## V2LaKO6 (P4/mmm)
AM05+U results
remark: doubtful
spin polarization near the Fermi level: 100 %

## WFe2 Laves phase
GGA-PBE results
remark: doubtful: the average over energy may be far from the value at the Fermi level itself, and can even change the other way
spin polarization near the Fermi level: 6.97 %

## PbPd2V (Fm-3m)
GGA-PBE results
remark: not the ground state
spin polarization near the Fermi level: 55.26 %

## Ga4Cr (Immm), using the MoGa4 cell parameters
GGA-PBE results
spin polarization near the Fermi level: 11.60 %

## CuZnS2 (P-6m2)
PBE+D3(BJ) results
spin polarization near the Fermi level: 5.65 %

## Ru2CaSrO6 (P4/mmm), P = 8 GPa
GGA-PBEsol results
spin polarization near the Fermi level: 9.12 %

## ReTiTe4 (P-6m2), P = 3 GPa
optB86b-vdW results
spin polarization near the Fermi level: 1.36 %
largest single-site spin moment (m_max): 0.187 μ_B

## Fe3Pt2Mn3 (P-4m2)
GGA-PBE results
remark: not the ground state
spin polarization near the Fermi level: -18.11 %
largest single-site spin moment (m_max): 3.304 μ_B

## MnMg6LiO8 (P4/mmm), biaxial ε_∥ = +2%, (100) plane
rev-vdW-DF2 results
remark: doubtful: the average over energy may be far from the value at the Fermi level itself, and can even change the other way
spin polarization near the Fermi level: 45.77 %

## bcc iron (Im-3m), biaxial ε_∥ = +3%, (001) plane
GGA-PBE results
remark: doubtful
spin polarization near the Fermi level: 24.51 %
average in-plane stress (tensile positive): 6.182 GPa

## Sn2VS6 (P-3m1)
rev-vdW-DF2 results
spin polarization near the Fermi level: 84.34 %
largest single-site spin moment (m_max): 1.148 μ_B

## TiYAl2O6 (P-3m1), +2.25% shear strain between [1-100] and [0001]
WC results
spin polarization near the Fermi level: 100 %
largest single-site spin moment (m_max): 0.910 μ_B

## Fe3Co5 (Amm2)
GGA-PBEsol results
remark: doubtful
spin polarization near the Fermi level: -49.69 %

## Pt3Fe2 (I4/mmm)
WC results
remark: doubtful
spin polarization near the Fermi level: -33.25 %

## FeLi2O3 (C2/m), (001)-plane biaxial strain: +2%, cell clamped out of plane
GGA-PBEsol results
remark: doubtful: the average over energy may be far from the value at the Fermi level itself, and can even change the other way
spin polarization near the Fermi level: -99.31 %

## Fe4N (tetrairon nitride) (P-43m)
GGA-PBE results
spin polarization near the Fermi level: -45.25 %
largest single-site spin moment (m_max): 2.009 μ_B
experiment: Fe4N (perovskite type, Pm-3m): ordered moment = 2 μB (for Fe, Fe(f) site)